Calculated properties

Calculations on the loss of one I atom from adsorbed CH3I to the Al/Ni-terminated NiAl(110) surface, leaving CH3* and I* with rev-vdW-DF2 yield a C-I distance in the transition state (breaking bond) of 2.95 Å, a magnitude of the transition state's imaginary frequency (rigid slab) of 97 cm-1, a net Bader charge on the adsorbate in the transition state of -0.33 e and a zero-point correction to the forward barrier of -0.11 eV.
Calculations on the reaction CH3I* → CH3* + I* on Al/Ir-terminated IrAl(110) with rev-vdW-DF2 yield a C-I distance in the transition state (breaking bond) of 2.89 Å, a magnitude of the transition state's imaginary frequency (rigid slab) of 304 cm-1, a net Bader charge on the adsorbate in the transition state of -0.15 e and a zero-point correction to the forward barrier of -0.08 eV.
With rev-vdW-DF2, we obtain for the loss of one I atom from adsorbed CH3I to the Co/Si-terminated CoSi(100) surface, leaving CH3* and I* a C-I distance in the transition state (breaking bond) of 2.61 Å, a magnitude of the transition state's imaginary frequency (rigid slab) of 345 cm-1, a net Bader charge on the adsorbate in the transition state of -0.13 e and a zero-point correction to the forward barrier of -0.06 eV.